According to GGA-PBE, BAlSb₂ (space group P4̄m2) (-1.2% uniaxial strain along [110]) has a mean transverse strain of 0.368 %. According to GGA-PBEsol, RuCo2Ni2Si10 (space group R3m) (-3% uniaxial strain along [1-100]) has a mean transverse strain of 1.060 %. According to GGA-PBE, Zn₇S₂Se₅ (space group R3m) (+0.75% uniaxial strain along [0001]) has a mean transverse strain of -0.173 %. At the r²SCAN level, ZrCo₆Ge₃Si₃ (space group P6̄m2) (+0.8% uniaxial strain along [1-100]) shows a mean transverse strain of -0.159 %. According to LDA, Sr₂HfNbO₆ (space group P4/mmm) (+0.75% uniaxial strain along [110]) has a mean transverse strain of -0.140 %. According to GGA-PBEsol, CdHgSTe (space group P3m1) (+2.4% uniaxial strain along [0001]) has a mean transverse strain of -0.741 %. According to r²SCAN, palmierite-type Ba₃Nb₂O₈ (space group R3̄m) (+3% uniaxial strain along [1-100]) has a mean transverse strain of -0.776 %. At the GGA-PBEsol level, MgZrRuIn (space group P4mm) (+3% uniaxial strain along [110]) shows a mean transverse strain of -1.098 %. At the GGA-PBEsol level, HfTa₅C₆ (space group P3̄m1) (-2.4% uniaxial strain along [0001]) shows a mean transverse strain of 0.640 %. At the GGA-PBEsol level, PtSi5C5Sn (space group P3m1) (+0.8% uniaxial strain along [1-100]) shows a mean transverse strain of -0.163 %. At the GGA-PBEsol level, tetragonal BaTiO3 (space group P4mm) (-1.2% uniaxial strain along [110]) shows a mean transverse strain of 0.437 %. According to GGA-PBEsol, YSc₄GaN₆ (space group P4mm) (-2% uniaxial strain along [001]) has a mean transverse strain of 0.553 %. According to GGA-PBE, Fe₆CoPt (space group P4/mmm) (-3% uniaxial strain along [110]) has a mean transverse strain of 1.130 %. According to GGA-PBE, Au₅Sn (space group R32) (+1% uniaxial strain along [11-20]) has a mean transverse strain of -0.412 %. At the GGA-PBEsol level, LaCuOS (space group P4/nmm) (-1.5% uniaxial strain along [110]) shows a mean transverse strain of 0.515 %. At the GGA-PBEsol level, Cd₇ZnS₄Te₄ (space group R3m) (+3% uniaxial strain along [0001]) shows a mean transverse strain of -0.942 %. According to GGA-PBE, NbMoN₂ (space group P3̄m1) (+1% uniaxial strain along [0001]) has a mean transverse strain of -0.237 %. At the GGA-PBE level, ScInGaN₃ (space group P3m1) (+1.5% uniaxial strain along [1-100]) shows a mean transverse strain of -0.440 %. According to PBE+D3(BJ), Hf4S2Se3Te3 (space group P3m1) (+2% uniaxial strain along [1-100]) has a mean transverse strain of -0.412 %. At the GGA-PBEsol level, LiZnPO4 (space group I-4) (-1% uniaxial strain along [001]) shows a mean transverse strain of 0.442 %. At the GGA-PBEsol level, D022 NbAl₃ (+1.2% uniaxial strain along [001]) shows a mean transverse strain of -0.158 %. According to GGA-PBEsol, InGaZnO₄ (space group R3m) (-3% uniaxial strain along [0001]) has a mean transverse strain of 1.042 %. At the PBE+D3(BJ) level, Zr₂SSeTe₂ (space group P3m1) (-2% uniaxial strain along [1-100]) shows a mean transverse strain of 0.745 %. At the GGA-PBEsol level, Zn₃SeTe₂ (space group I4̄m2) (+1.2% uniaxial strain along [001]) shows a mean transverse strain of -0.425 %.